Simulation summary

crystal & symmetry & case & theory & remark & mean energy to give off all its Hg as a solid [eV per Hg atom] \\
\hline
Ti10Hg7N6 & R3m & species: Hg, start: crystal & DFT-r2SCAN & the crystal is unstable & 0.01 \\